First-principles data

| crystal | symmetry | case | theory | result |
|---|---|---|---|---|
| 1T-TiSe₂ | #164 | 2D sheet, 2 layers | PBE | work function 5.33 eV |
| PtInAl | #216 | neutral Al on the Pt site, 24-atom cell, from the pure elements | MACE-MPA-0 (machine-learned potential) | defect formation enthalpy ΔHf 1.95 eV |